GGA-PBEsol run on titanium(IV) selenide (TiSe2), sheet, +2.4% biaxial strain in its plane finished: E_vac − EF = 5.4 eV
r²SCAN run on ReWS3Se, sheet (remark: doubtful) finished: E_vac − EF = 4.2 eV
GGA-PBE run on InAuS2, sheet (remark: doubtful) finished: E_vac − EF = 4.4 eV
GGA-PBE run on SnVS4, sheet finished: E_vac − EF = 6.0 eV
HSE06 run on CrVBr6, sheet (remark: doubtful: the run may have ended in a false, metastable or unconverged electronic or spin state) finished: E_vac − EF = 6.3 eV
GGA-PBEsol run on SnTiSe2Te2, sheet (remark: doubtful) finished: E_vac − EF = 5.0 eV
GGA-PBEsol run on tantalum(IV) sulfide (TaS2), sheet finished: E_vac − EF = 5.1 eV
MS2 run on GaAgSSe, sheet, on the lattice of InGaSSe (remark: doubtful) finished: E_vac − EF = 5.5 eV
r²SCAN run on WNbS4, sheet, +1.5% biaxial strain in its plane finished: E_vac − EF = 6.1 eV
optB86b-vdW run on Mo2ZrS6, sheet, on the lattice of ZrSn2S6 finished: E_vac − EF = 6.1 eV
r²SCAN run on AsNbSe4, sheet, on the lattice of AsNbS4 (remark: doubtful) finished: E_vac − EF = 5.2 eV
r²SCAN run on ZnGeSe3, sheet (remark: doubtful) finished: E_vac − EF = 6.4 eV
rSCAN run on NbWTe4, sheet, +2% biaxial strain in its plane finished: E_vac − EF = 5.1 eV
PBE+SOC run on MoReS2Se2, sheet (remark: doubtful) finished: E_vac − EF = 4.0 eV
r²SCAN run on SnTeSe, sheet finished: E_vac − EF = 5.5 eV
GGA-PBEsol run on HfSSe, sheet, on the lattice of MoSSe finished: E_vac − EF = 5.4 eV